Calculated properties

When CuCdPS4 [Pna2_1] is calculated with HSE06, the calculated Eg^dir is 2.71 eV.

We ran r2SCAN+rVV10 on K2Cd3Te4 [P42/nnm] and found that its calculated Eg^dir is 1.64 eV.

When CaAg4SnTe4 [P-3m1] is calculated with HSEsol, the calculated Eg^dir is 1.12 eV, the density ρ is 6.87 g cm⁻³ and the decomposition energy (negative if stable) is 6 meV per atom.

When Ca3PBr3 [Pm-3m] is calculated with HSE06, the calculated Eg^dir is 2.53 eV.

We ran PBE on Zr3N4 [C2/m] and found that its calculated Eg^dir is 0.88 eV. When Zr3N4 (cubic Th3P4 type, I-43d) is measured, the band gap is 1.6 eV (direct; spectroscopy combined with theory, soft X-ray spectroscopy).

We ran HSE06 on Mg4NiSiH4 [Amm2] and found that its calculated Eg^dir is 1.63 eV.

When the rubidium thallium aluminum fluoride Rb2TlAlF6 [F-43m] is calculated with HSE06, the calculated Eg^dir is 7.05 eV, the density ρ is 4.79 g cm⁻³ and the decomposition energy (negative if stable) is 15 meV per atom.

When the barium bismuth osmium oxide Ba2BiOsO6 [R-3] is calculated with HSE06, the calculated Eg^dir is 2.39 eV.

When the aluminum molybdenum oxide AlMoO3 [R-3] is calculated with r2SCAN+U+rVV10, the calculated Eg^dir is 4.03 eV.

When La2ThGeSe3 [Cc] is calculated with HSE06, the calculated Eg^dir is 0.72 eV.

We ran r2SCAN+U on trirutile-type LiCoFeF6 [P4_2nm] and found that its calculated Eg^dir is 2.29 eV.

When KOH·3H2O [Amm2] is calculated with HSE06, the calculated Eg^dir is 6.04 eV.

We ran HSE06 on the potassium silver copper oxide K2AgCuO4 [Cmmm] and found that its calculated Eg^dir is 2.78 eV.

We ran HSE06 on the sodium mercury sulfide Na2HgS2 [C2/m] and found that its calculated Eg^dir is 2.93 eV.

We ran r2SCAN+U on the magnesium chromium oxide Mg2Cr3O8 [P6_3mc] and found that its calculated Eg^dir is 0.64 eV.

When WF3 [Im-3] is calculated with r2SCAN+U+rVV10, the calculated Eg^dir is 3.61 eV.